Calculated properties

r2SCAN on HSE06 geometries gives F replacing O complexed with Sr replacing La in hexagonal La2O3 (space group P-3m1, #164) (charge +1, spin 1/2, on the O site with 6 La at a mean 2.73 Å, about C1 symmetry, nucleus: F with 5 La at 2.79 to 2.83 Å, 1 Sr at 2.82 Å and 6 O at 3.05 to 3.18 Å, part of the defect, 3.98 Å from the atom with the most spin) (remark: a lower, rearranged state exists; in a test radical the isotropic part was over 25% off the all-electron value) an isotropic ¹⁹F hyperfine coupling constant of -0.57 MHz and a ¹⁹F dipolar hyperfine coupling T (A∥ = A_iso + 2T) of 0.67 MHz.

DD-PBE0 on HSE06 geometries predicts that F replacing O complexed with Nb replacing Hf in monoclinic HfO2 (charge -1, spin 1/2, on the O site with 3 Hf at a mean 2.08 Å, about C1 symmetry, nucleus: F with 2 Hf at 2.09 to 2.22 Å and 1 Nb at 2.24 Å, part of the defect, 2.24 Å from the atom with the most spin) (remark: this charge is never the stable one) has an isotropic ¹⁹F hyperfine coupling constant of -31.2 MHz, a ¹⁹F dipolar hyperfine coupling T (A∥ = A_iso + 2T) of -9.91 MHz and a spin-up minus spin-down electron count in the atom's Voronoi cell of 0.016 electrons.

DFT-HSE06 gives F on N's site next to Zn on Ga's site in wurtzite GaN (space group P63mc) (charge 0, spin 1/2, about C1 symmetry, nucleus: F with 2 Ga at 1.98 to 1.99 Å and 1 Zn at 2.20 Å, part of the defect, 2.64 Å from the atom with the most spin) (remark: this charge is never the stable one; in a test radical the isotropic part was over 25% off the all-electron value) an isotropic ¹⁹F hyperfine coupling constant of 1340 MHz and a ¹⁹F dipolar hyperfine coupling T (A∥ = A_iso + 2T) of 89.5 MHz.

r2SCAN on HSE06 geometries gives F replacing O complexed with Si replacing Zr in baddeleyite (ZrO2) (charge 0, spin 1/2, on the O site with 4 Zr at a mean 2.21 Å, about C1 symmetry, nucleus: F with 3 Zr at 2.21 to 2.33 Å and 1 O at 2.48 Å, part of the defect, 2.76 Å from the atom with the most spin) (remark: this charge is never the stable one; in a test radical the isotropic part was over 25% off the all-electron value) an isotropic ¹⁹F hyperfine coupling constant of 300 MHz and a ¹⁹F dipolar hyperfine coupling T (A∥ = A_iso + 2T) of 33.9 MHz.